amorphous InGaZnO4, O atom (bonded to 3 In and 1 Zn; 2.23 Å from the defect) at an O vacancy (charge +2; the missing O was bonded to 2 In and 2 Zn; nearest metals Zn at 2.2 Å, In at 2.3 Å, In at 2.4 Å, Zn at 2.5 Å and Zn at 3.4 Å)
functional: r²SCAN
remark: not checked against measurements; a learned potential made the glass; without the cell's charged background, about 0.2 eV higher per unit of positive charge; with the core hole its sign may differ
initial-state O 1s binding-energy shift (relative to its element's mean in the defect-free film): 0.20 eV
initial-state O 1s binding-energy shift (relative to the same atom without the defect): 0.68 eV